First-principles data

BaYCuS<sub>2</sub>Te (No. 63) / SCAN0 / calculated E<sub>g</sub>^dir 2.224 eV